Calculated properties

When Ce-doped 180° (100) domain wall (Ce on the Hf site) in the polar orthorhombic Pca2_1 phase of HfO2 (with the tetragonal pattern reversed and the polar layers in register, charge 0, defect at (0, 0, 0) of the non-polar parent's cell, one defect per 51 Å² of wall, wall moving with oxygen crossing the cation plane) is calculated with LDA on r2SCAN+rVV10 geometries (remark: not checked against measurements), the barrier for the wall to step through the defect (easier direction) is 0.013 eV, the barrier for the wall to step through the defect (harder direction) is 0.236 eV, the highest overall climb for the wall to pass the defect (easier direction) is 0.387 eV, the highest overall climb for the wall to pass the defect (harder direction) is 0.423 eV and the barrier for the same area of wall without the defect is 0.124 eV.
We ran LDA on r2SCAN+rVV10 geometries on Zn replacing Ga at the 180° (21-30) DW in wurtzite-phase GaN (an IDB* with a kink every 2½ cells, whose step moves those kinks, charge -1, one defect per 87 Å² of wall) (remark: not checked against measurements; uncorrected for its images' field, which can attract the wall) and found that its barrier for the wall to step through the defect (easier direction) is 1.082 eV, its barrier for the wall to step through the defect (harder direction) is 1.084 eV, its highest overall climb for the wall to pass the defect (easier direction) is 1.244 eV and its highest overall climb for the wall to pass the defect (harder direction) is 1.286 eV.
We ran HSE06 on r2SCAN+rVV10 geometries on V_O at the 180° domain wall parallel to (010) in the polar orthorhombic Pca2₁ phase of HfO2 (with the tetragonal pattern kept and the polar layers in register, at -2% biaxial strain across the polar axis, charge 0, defect at (0.25, 0.75, 0.25) of the non-polar parent's cell, 3-fold O site, one defect per 52 Å² of wall, wall moving with oxygen staying in its cation tetrahedron) (remark: not checked against measurements) and found that its barrier for the wall to step through the defect (easier direction) is 0.050 eV, its barrier for the wall to step through the defect (harder direction) is 0.052 eV, its highest overall climb for the wall to pass the defect (easier direction) is 0.208 eV, its highest overall climb for the wall to pass the defect (harder direction) is 0.209 eV and its barrier for the same area of wall without the defect is 0.136 eV.
When N-doped 180° (010) domain wall (N on the O site) in the polar orthorhombic Pca2_1 phase of HfO2 (with the tetragonal pattern kept and the polar layers in register, charge -1, defect at (0.25, 0.25, 0.25) of the non-polar parent's cell, 4-fold O site, one defect per 53 Å² of wall, wall moving with oxygen staying in its cation tetrahedron) is calculated with LDA on r2SCAN+rVV10 geometries (remark: not checked against measurements; uncorrected for its images' field, which can attract the wall; may be far too low, as this method favours a form midway through the step), the barrier for the wall to step through the defect (easier direction) is 0.196 eV and the barrier for the wall to step through the defect (harder direction) is 0.405 eV.
We ran LDA on r2SCAN+rVV10 geometries on Ti replacing Al at the 180° (10-10) DW in wurtzite-phase AlN (the zigzag inversion boundary IDB*, charge +1, one defect per 185 Å² of wall, wall moving held flat) (remark: not checked against measurements; uncorrected for its images' field, which can attract the wall) and found that its barrier for the wall to step through the defect (easier direction) is 5.329 eV, its barrier for the wall to step through the defect (harder direction) is 5.355 eV, its highest overall climb for the wall to pass the defect (easier direction) is 5.861 eV and its highest overall climb for the wall to pass the defect (harder direction) is 5.861 eV.
When a protonic defect bonded to O at the (110) 180° domain wall of ferroelectric orthorhombic Hf0.5Zr0.5O2 (space group Pca2₁) (with the tetragonal pattern reversed and the polar layers in register, cations ordered in planes that alternate along c, charge +1, defect at (0.25, 0.75, 0.25) of the non-polar parent's cell, 3-fold O site, one defect per 74 Å² of wall, wall moving with oxygen crossing the cation plane) is calculated with PBEsol on r2SCAN+rVV10 geometries (remark: not checked against measurements; depends on the cell's width; uncorrected for its images' field, which can attract the wall), the barrier for the wall to step through the defect (easier direction) is 0.185 eV, the barrier for the wall to step through the defect (harder direction) is 0.270 eV, the highest overall climb for the wall to pass the defect (easier direction) is 0.398 eV and the highest overall climb for the wall to pass the defect (harder direction) is 0.398 eV.
When Al-doped 180° (010) domain wall (Al on the Hf site) in the polar orthorhombic Pca2_1 phase of HfO2 (with the tetragonal pattern kept and the polar layers in register, at +1% biaxial strain across the polar axis, charge -1, defect at (0, 0, 0) of the non-polar parent's cell, one defect per 53 Å² of wall, wall moving with oxygen staying in its cation tetrahedron) is calculated with PBEsol on r2SCAN+rVV10 geometries (remark: not checked against measurements; uncorrected for its images' field, which can attract the wall), the barrier for the wall to step through the defect (easier direction) is 0.059 eV, the barrier for the wall to step through the defect (harder direction) is 0.335 eV, the highest overall climb for the wall to pass the defect (easier direction) is 0.784 eV and the highest overall climb for the wall to pass the defect (harder direction) is 0.784 eV.
We ran PBEsol on r2SCAN+rVV10 geometries on N-doped 180° (010) domain wall (N on the O site) in the polar orthorhombic Pca2_1 phase of ZrO2 (with the tetragonal pattern kept and the polar layers in register, charge -1, defect at (0.25, 0.25, 0.25) of the non-polar parent's cell, 4-fold O site, one defect per 54 Å² of wall, wall moving with oxygen staying in its cation tetrahedron) (remark: not checked against measurements; uncorrected for its images' field, which can attract the wall) and found that its barrier for the wall to step through the defect (easier direction) is 0.284 eV, its barrier for the wall to step through the defect (harder direction) is 0.284 eV, its highest overall climb for the wall to pass the defect (easier direction) is 0.324 eV and its highest overall climb for the wall to pass the defect (harder direction) is 0.326 eV.
When F-doped 180° (010) domain wall (F on the O site) in the polar orthorhombic Pca2_1 phase of Hf0.5Zr0.5O2 (with the tetragonal pattern kept and the polar layers in register, cations ordered in planes that alternate along c, charge +1, defect at (0.25, 0.75, 0.25) of the non-polar parent's cell, 3-fold O site, one defect per 53 Å² of wall, wall moving with oxygen staying in its cation tetrahedron) is calculated with LDA on r2SCAN+rVV10 geometries (remark: not checked against measurements; uncorrected for its images' field, which can attract the wall; may be far too low, as this method favours a form midway through the step), the barrier for the wall to step through the defect (easier direction) is 0.128 eV and the barrier for the wall to step through the defect (harder direction) is 0.162 eV.